amorphous HfO2 with 6.7 OH/nm², reaction O-H* + HfCl4 → O-HfCl3* + HCl at a full inhibitor layer of pinacolborane (bound by HBpin + H* → BC6H12O2* + H2; 3.3 per nm²), less one molecule per cell,, supercell area 1.19 nm², p_gas = 10 Pa; transition-state theory on rev-vdW-DF2//r2SCAN+rVV10 (remark: not checked against measurements; from a constrained structure, not a true saddle; one patch of a glass that a learned potential made; the rate leaves out the wait in a deeper state, so may be far too fast; the top may be a constrained point on the way into the layer; with estimated vibrations); base-10 logarithm of the per-site net rate in s⁻¹ at 150 °C, assuming no competing reactions 2.2; base-10 logarithm of the per-site net rate in s⁻¹ at 250 °C, assuming no competing reactions 1.7; base-10 logarithm of the per-site net rate in s⁻¹ at 350 °C, assuming no competing reactions 1.5
bare copper(111), reaction Ru(tmm)(CO)3 → Ru(CO)3* + tmm* (Ru(tmm)(CO)3 = tricarbonyl(trimethylenemethane)ruthenium), supercell area 0.88 nm², p_gas = 10 Pa; transition-state theory on r2SCAN+rVV10 (remark: this method missed its lab check on sticking probabilities; a lower, reacted state exists; crowded by its periodic images; the product can fall back, so it assumes a further step that takes 1 s; the saddle covers only part of the step; the saddle may be that of another motion; with estimated vibrations); base-10 logarithm of the per-site net rate in s⁻¹ at 150 °C, assuming no competing reactions 4.2; base-10 logarithm of the per-site net rate in s⁻¹ at 250 °C, assuming no competing reactions 2.6; base-10 logarithm of the per-site net rate in s⁻¹ at 350 °C, assuming no competing reactions 0.1; base-10 logarithm of the per-site net rate in s⁻¹ at 450 °C, assuming no competing reactions -1.7
clean NiAl(110), reaction MoO2Cl2 → MoO2Cl* + Cl* at a full inhibitor layer of butanethiol (bound by BuSH → C4H9S* + ½ H2; 6.5 per nm²), supercell area 0.92 nm², p_gas = 10 Pa; transition-state theory on rev-vdW-DF2//r2SCAN+rVV10 (remark: not checked against measurements; a product has no bond to the surface, and might desorb; an inhibitor lifts off the surface, over an unknown barrier; from a constrained structure, not a true saddle; includes a rearrangement of the surface; the inhibitors move aside, over an unknown barrier; the product can fall back, so it assumes a further step that takes 1 s; the top may be a constrained point on the way into the layer; with estimated vibrations); base-10 logarithm of the per-site net rate in s⁻¹ at 250 °C, assuming no competing reactions -8.9; base-10 logarithm of the per-site net rate in s⁻¹ at 400 °C, assuming no competing reactions -8.7; base-10 logarithm of the per-site net rate in s⁻¹ at 550 °C, assuming no competing reactions -9.6
amorphous Si3N4, surface groups: 4.3 NH2/nm² + 4.3 NH/nm², reaction [C5H7O2]* + Ru(cymene)(chd) → [C5H7O2]Ru(cymene)* + chd (Ru(cymene)(chd) = (1,3-cyclohexadiene)(p-cymene)ruthenium) at a full inhibitor layer of acetylacetone (enol) (bound by Hacac + NH2* → C5H7O2* + NH3; 3.4 per nm²), less one molecule per cell,, supercell area 1.16 nm², p_gas = 10 Pa; transition-state theory on rev-vdW-DF2//r2SCAN+rVV10 (remark: not checked against measurements; a spectator ligand has slipped on or left its metal; crowded by its periodic images; from a constrained structure, not a true saddle; its edge-sharing tetrahedra may be unusually reactive; one patch of a glass that a learned potential made; the products lie above the transition state; the slab has a lower form; with estimated vibrations); base-10 logarithm of the per-site net rate in s⁻¹ at 150 °C, assuming no competing reactions -23.4; base-10 logarithm of the per-site net rate in s⁻¹ at 250 °C, assuming no competing reactions -19.0; base-10 logarithm of the per-site net rate in s⁻¹ at 350 °C, assuming no competing reactions -16.1